Computed values

Within PBEsol+DMFT, ordered Si3Mo0.5W0.5Co2 (space group I4/mmm) is found to have a computed electronic band gap of 0.00 eV. Within AM05, VRuSb (space group F-43m) (on the lattice of VFeSb) (remark: doubtful: the gap is so narrow that the bands may be crossed or inverted) is found to have a computed electronic band gap of 0.08 eV. ScLaSbTe (space group R3m) (on the lattice of LaYSbTe) was studied in HSE06, where its computed electronic band gap equals 0.00 eV. ordered Ge0.2Si0.8C (space group P3m1) (on the lattice of SnSi4C5) was studied in HSE06, where its computed electronic band gap equals 2.39 eV. Within PBEsol+DMFT, Co2Pt2NiAl (space group P4mm) is found to have a computed electronic band gap of 0.00 eV. Within HSE06, NiZrF6 (space group Fm-3m) (-1.5% biaxial strain in the (001) plane) is found to have a computed electronic band gap of 6.28 eV. ordered In0.2Ga0.8As0.4Sb0.6 (space group Imm2) (-1% biaxial strain in the (001) plane) was studied in r²SCAN+SOC (remark: doubtful: the gap is so narrow that the bands may be crossed or inverted), where its computed electronic band gap equals 0.03 eV. SnPdPtMg (space group Pmmm) was studied in SCAN, where its computed electronic band gap equals 0.00 eV. B2 GaRh was studied in MS2, where its computed electronic band gap equals 0.00 eV. Within PBEsol, PtCuSb (space group F-43m) is found to have a computed electronic band gap of 0.00 eV. CdHg2ZnS4 (space group Cm) was studied in SOGGA11-X, where its computed electronic band gap equals 3.09 eV. Within r²SCAN+rVV10, ordered ZrSSe0.5Te0.5 (space group P3m1) (on the lattice of Pt2S2SeTe) is found to have a computed electronic band gap of 0.00 eV.